First-principles data

Bi2O2Te (I4/mmm, no. 139)
functional: LDA
N(E) within ~0.2 eV of E_F: 0.068 states/eV per atom

PdAu5Zn4 (Cmmm, no. 65)
functional: HSE06
N(E) within ~0.2 eV of E_F: 0.242 states/eV per atom

3R-Ta2CS2
functional: rVV10
N(E) within ~0.2 eV of E_F: 0.286 states/eV per atom

Pb2Ge3C (Cm, no. 8), under 8 GPa
functional: r2SCAN
N(E) within ~0.2 eV of E_F: 0.086 states/eV per atom

Zr2VNiGe2 (P-4m2, no. 115)
functional: PBEsol
N(E) within ~0.2 eV of E_F: 0.833 states/eV per atom
electron spin polarization in an energy window around E_F: 10.86 %
largest atomic spin magnetic moment: 0.619 Bohr magnetons
MAE (positive for easy axis): -0.001 meV/atom
uniaxial magnetocrystalline anisotropy constant K_u (positive for easy axis): -0.013 MJ/m³
m_L (most magnetic element): -0.011 Bohr magnetons

La2Pt4InPb3 (P-4m2), on the lattice of La2Pt4InSn3
functional: AM05
remark: doubtful
N(E) within ~0.2 eV of E_F: 0.547 states/eV per atom

Ti4MoSi3 (Cmmm, no. 65), under 8 GPa
functional: rMS-RPBEl
N(E) within ~0.2 eV of E_F: 0.806 states/eV per atom

Zr3ReAl3Si2 (P-62m), +2% uniaxial strain along [0001]
functional: HSE06
N(E) within ~0.2 eV of E_F: 0.435 states/eV per atom
energy relative to the unstrained structure: 4.086 meV/atom
axial stress under uniaxial loading (tensile positive): 4.070 GPa

Fe4Pt3Mn (Pmmm, no. 47)
functional: rMGGAC
N(E) within ~0.2 eV of E_F: 0.549 states/eV per atom
electron spin polarization in an energy window around E_F: -47.57 %
largest atomic spin magnetic moment: 3.744 Bohr magnetons

TaAg8 (I4/mmm, no. 139), (001)-plane biaxial strain: +1.6%, cell clamped out of plane
functional: PBEsol
N(E) within ~0.2 eV of E_F: 0.645 states/eV per atom
energy relative to the unstrained structure: 6.671 meV/atom
average of the two in-plane principal stresses (tension taken as positive): 3.757 GPa

alpha-MoB2 (P6/mmm, no. 191), uniaxial [1-100] strain of +1%
functional: HISS
N(E) within ~0.2 eV of E_F: 0.388 states/eV per atom
avg. Fermi velocity v_F: 8.048 10⁵ m/s
energy relative to the unstrained structure: 0.871 meV/atom
axial stress under uniaxial loading (tensile positive): 3.591 GPa

Mn3FePt4 (P2/m, no. 10)
functional: PBEsol
N(E) within ~0.2 eV of E_F: 0.920 states/eV per atom
electron spin polarization in an energy window around E_F: -4.17 %
largest atomic spin magnetic moment: 3.631 Bohr magnetons

V5MnFe4 (P4/mmm)
functional: rVV10
N(E) within ~0.2 eV of E_F: 1.181 states/eV per atom
electron spin polarization in an energy window around E_F: 58.84 %
Hill shear modulus: 76.31 GPa
VRH Young's modulus: 204.8 GPa
elastic stiffness coefficient c11: 312.6 GPa
elastic stiffness coefficient c12: 165.4 GPa

YCu2AlGa (I4mm, no. 107), under 10 GPa
functional: vdW-DF2
N(E) within ~0.2 eV of E_F: 0.518 states/eV per atom

NbAg7 (Fm-3m, no. 225)
functional: HSE06
remark: doubtful: a missing or small moment may come from starting with too little spin, or none
N(E) within ~0.2 eV of E_F: 0.939 states/eV per atom

PdTaF6 (C2/m)
functional: vdW-DF3-opt2
N(E) within ~0.2 eV of E_F: 0.674 states/eV per atom

CoAgAl6 (R-3, no. 148)
functional: r2SCAN
N(E) within ~0.2 eV of E_F: 0.408 states/eV per atom

ordered Zr0.5Ti0.5SeS (P2/m, no. 10), (100)-plane biaxial strain: +1.5%
functional: rev-vdW-DF2
N(E) within ~0.2 eV of E_F: 0.131 states/eV per atom
energy relative to the unstrained structure: 3.838 meV/atom
average of the two in-plane principal stresses (tension taken as positive): 2.012 GPa

monoclinic TaTe2 (C2/m, no. 12)
functional: BEEF-vdW
N(E) within ~0.2 eV of E_F: 0.395 states/eV per atom

SmSnO (P4/nmm, no. 129), with the lattice vectors of LuSnO
functional: r2SCAN
N(E) within ~0.2 eV of E_F: 1.027 states/eV per atom
electron spin polarization in an energy window around E_F: 70.77 %
largest atomic spin magnetic moment: 5.012 Bohr magnetons

SrAu5Zn (I-4m2, no. 119)
functional: PBEsol
remark: doubtful: the k-mesh, or the interpolation on it, may be too coarse
N(E) within ~0.2 eV of E_F: 0.394 states/eV per atom

V2AlN (P63/mmc), on the lattice of Ti2AlN
functional: HSEsol
N(E) within ~0.2 eV of E_F: 0.506 states/eV per atom

Pd4CuIn (F-43m, no. 216), with the lattice vectors of Ni4CuIn
functional: LDA
N(E) within ~0.2 eV of E_F: 0.383 states/eV per atom

Sc5Rh4Pd (P4/mmm, no. 123), with the lattice vectors of Sc5Co4Pd
functional: BEEF-vdW
N(E) within ~0.2 eV of E_F: 0.462 states/eV per atom